First-principles data

* Cd5Cu (P4/mmm): PBEsol density of states within about 0.2 eV of the Fermi level 0.365 states/eV per atom
* Y2Rh2Cu (Immm): PET-OMat-S (machine-learned potential) shear modulus (Hill average) 33.38 GPa, Young's modulus (Hill average) 90.49 GPa, Poisson's ratio (Hill average) 0.355, longitudinal speed of sound in a polycrystal 4.430 km/s, transverse speed of sound in a polycrystal 2.097 km/s, elastic Debye temperature 260.7 K
* PbNbNO2 (I4cm): r2SCAN (remark: doubtful) mean electron mass 0.70 electron masses
* Ir4PdAuZn6 (I4/mmm), uniaxially strained by +2% along [001], zero transverse strain: HSEsol density of states within about 0.4 eV of the Fermi level 0.281 states/eV per atom, energy relative to the unstrained cell 4.602 meV/atom, uniaxial stress, positive in tension 5.236 GPa
* Na2AgAsSe4 (I-4): rev-vdW-DF2 volume 26.2 Å³ per atom
* V3Re (Fm-3m): r2SCAN density of states within about 0.2 eV of the Fermi level 0.956 states/eV per atom, mean Fermi velocity 4.615 10⁵ m/s
* Cu4ZnAl (C2/m): r2SCAN (remark: doubtful: it relaxed to a cell whose proportions differ from the given one's by over 8%) elastic Debye temperature 338.3 K
* bct Si (I4/mmm): r2SCAN lowest optical phonon at the zone centre (negative if imaginary) 156.9 cm⁻¹, mean lattice thermal conductivity at 300 K 96.42 W/(m K), lattice thermal conductivity across the c axis at 300 K 83.56 W/(m K), lattice thermal conductivity along the c axis at 300 K 122.1 W/(m K), mean lattice thermal conductivity at 300 K with a single isotope of each element 101.1 W/(m K) [measured: Si (Fd-3m): thermal conductivity = 150 W/(m K) (bulk); Si (diamond, Fd-3m): thermal conductivity = 1.5 W/(cm K)]
* Mg4CuGa (I422): PET-OMat-S (machine-learned potential) shear modulus (Hill average) 19.27 GPa, Young's modulus (Hill average) 51.56 GPa, elastic constant C11 67.35 GPa, elastic constant C12 48.57 GPa, elastic constant C13 40.69 GPa, elastic constant C33 83.12 GPa
* Ir3Li (P4/mmm): PBEsol (remark: without LO-TO splitting) top optical phonon 483 cm⁻¹
* SrCaSb (I4/mmm), at 2 GPa: r2SCANh (remark: doubtful) calculated smallest direct gap 0.711 eV
* Ti2C (P-31m): rSCAN volume 13.0 Å³ per atom
* Hf4InPtN2 (P-6m2): r2SCAN+SOC volume 16.0 Å³ per atom
* RhAl5 (P-62m): MS1 volume 15.1 Å³ per atom
* CaCo2O6 (P-31m), uniaxially strained by +2.25% along [11-20], zero transverse strain: PET-OMat-S (machine-learned potential) lowest optical phonon at the zone centre (negative if imaginary) 163.0 cm⁻¹
* LiSr2AgSb2 (P-6m2): AM05 (remark: doubtful: the gap is so narrow that the bands may be inverted) hole mass (harmonic mean over directions) 0.092 m_e
* MgMnSn (P4/nmm): PET-OMat-S (machine-learned potential) (remark: without LO-TO splitting) top optical phonon 224 cm⁻¹
* Ni2Cl5F3 (Cm): PBEsol (remark: not the ground state) volume 21.1 Å³ per atom
* Zr3N2 (R-3m): PET-OMat-S (machine-learned potential) (remark: without LO-TO splitting) top optical phonon 455 cm⁻¹
* CaHfN2 (R-3m): r2SCAN (remark: without LO-TO splitting) top optical phonon 637 cm⁻¹
* Zr2S3Te (P3m1): HSE06+D3(BJ) density of states within about 0.2 eV of the Fermi level 0.167 states/eV per atom, shear modulus (Hill average) 28.92 GPa, Young's modulus (Hill average) 70.46 GPa, elastic constant C11 120.6 GPa, elastic constant C12 23.61 GPa, elastic constant C13 13.46 GPa
* YScF6 (Fm-3m): PBEsol lowest optical phonon at the zone centre (negative if imaginary) 28.71 cm⁻¹, mean electronic relative permittivity 2.106, long-wavelength refractive index (mean over directions) 1.451, birefringence (extraordinary less ordinary index) 0.000
* Ni2AuIn (P4/mmm): HSE06 shear modulus (Hill average) 64.30 GPa, Young's modulus (Hill average) 169.7 GPa, elastic constant C11 231.3 GPa, elastic constant C12 110.8 GPa, elastic constant C13 134.0 GPa, elastic constant C33 193.1 GPa
* MgCN2 (P63/mmc), P = 3 GPa: DD-RSH-CAM calculated band gap 6.42 eV
* Li2RuGa3 (R-3m): r2SCAN volume 16.1 Å³ per atom
* CsNaCdS2 (I-4m2): SevenNet-0 (machine-learned potential) bulk modulus 21 GPa
* D022 VNi3: HSE06 density of states within about 0.4 eV of the Fermi level 0.408 states/eV per atom
* NbAu4 (I4/m): r2SCAN lowest optical phonon at the zone centre (negative if imaginary) 76.97 cm⁻¹
* La2HfO5 (C2/c): PBEsol calculated band gap 3.23 eV
* MgCdHgSeTe2 (P1): evGW0@r2SCAN calculated band gap 1.54 eV
* Sc6YN7 (I4/mmm): HSE06 calculated smallest direct gap 0.942 eV
* LaSc2In3N6 (P3m1): PBEsol (remark: without LO-TO splitting) top optical phonon 570 cm⁻¹